{"formula": "magnesium telluride", "sg": "P4₂/mnm", "case": "+1% [100] uniaxial strain", "xc": "r²SCAN+SOC", "strain-induced change in total energy [meV atom⁻¹]": -0.021, "uniaxial normal stress (compression negative) [GPa]": 0.061}